Computed values

PdNi2Sn4 (space group C2/m) / r²SCAN / atomic volume: 18.7 A^3/atom
KRhSe2 (space group R3m), (11-20) surface, 5.7 Å film / GGA-PBEsol (remark: doubtful: the gap is so narrow that the bands may be crossed or inverted) / calculated minimum direct band gap: 0.193 eV
Ir4BiAs3S4 (space group R3) / HSE / theoretical density: 10.86 g/cm^3 / mean nearest-neighbour distance: 2.363 Å / lattice constant a: 8.393 Å / c lattice constant: 10.01 Å / average distance between Bi and its 4 nearest neighbours: 2.562 Å / average distance between As and its 4 nearest neighbours: 2.431 Å
cubic VCr₂Mn (space group F4̄3m, #216), Va_Cr⁰ (next to 4 Cr and 4 V), supercell of 32 atoms / r²SCAN (remark: doubtful) / average outward displacement of the defect's nearest neighbors: -0.015 Å / maximum host-atom displacement: 0.037 Å